- CuIn4 in I41/a: PET-OMat-S (machine-learned potential) cell volume per atom 23.9 Å³ per atom